DFT results

* V2Al5 [P4/mbm]: r²SCAN plasma frequency 1.73 eV, root-mean-square Fermi velocity 2.42 ×10⁵ m/s, ρ0 × λ 44.2 ×10⁻¹⁶ Ω m², minimum plasma frequency 1.26 eV, max. plasma freq. 1.92 eV, product of resistivity and electron mean free path along the most favourable axis 37.7 ×10⁻¹⁶ Ω m²
* Fr2CeCuCl6 [Fm-3m]: r²SCAN+U effective density of states for holes at T = 300 K 1.6e+21 cm⁻³, splitting between the top valence band and the next same-spin band 0.00 eV, energy spacing ΔE between the α- and β-spin valence-band tops 0.00 eV